Task: estimate the r²SCAN result for V<sub>5</sub>MnFe<sub>4</sub> [P4/mmm] (-1.5% isotropic strain within the (001) plane) (remark: doubtful).
Answer: magnetic moment 0.33 μB per atom

Task: estimate the HSE06 result for Fe<sub>4</sub>CoNi<sub>2</sub> [Fmm2] (+1% isotropic strain within the (001) plane).
Answer: magnetic moment 2.14 μB per atom